Al2CTe [R3m], neutral H interstitial, 28-atom cell by PBEsol => theoretical HOMO-LUMO gap 0.000 eV